Computed values

CaNiZnGe2 (I-4m2); r²SCAN; real part of the dielectric function at 633 nm 4.8; ε2 at 633 nm 11
YBi2O4Se (P4/mmm); r²SCAN; average Bader volume of Y 12.0 Å³; average Bader volume of Bi 19.7 Å³; average Bader volume of O 13.2 Å³; average Bader volume of Se 32.4 Å³
KTlZrBr6 (P-31c); r2SCAN+rVV10; electric field gradient Vzz at K 0.73 ×10²¹ V/m²; asymmetry parameter η of the K EFG tensor 0.00; unsigned quadrupole coupling constant (QCC) of K 1.06 MHz; highest pure quadrupole resonance frequency of potassium 0.532 MHz; electric field gradient Vzz at Tl 5.71 ×10²¹ V/m²; asymmetry parameter η of the Tl EFG tensor 0.00
LiYOTe (P4/nmm); r²SCAN; average Bader volume of Li 3.7 Å³; average Bader volume of Y 14.2 Å³; average Bader volume of O 13.5 Å³; average Bader volume of Te 46.3 Å³
KScSnBr6 (P-31c); r2SCAN+rVV10; number of electrons in occupied 4p states per Br atom 5.5; band center ε_4p − E_VBM of occupied Br states -2.18 eV
cesium sodium neptunium fluoride CsNaNpF6 (P-31c); r2SCAN+U; size of the spin moment per neptunium atom with spin-orbit interaction included 2.45 μB; total ms (with SOC) 2.87 μB per formula unit
yttrium cobalt antimonide Y5Co2Sb (Fmmm); r²SCAN; magnetic moment per atom 0.00 μB/atom
SrPtGa2 intermetallic (Cmcm); r²SCAN; average Bader volume of Sr 19.5 Å³; average Bader volume of Pt 26.3 Å³; average Bader volume of Ga 20.4 Å³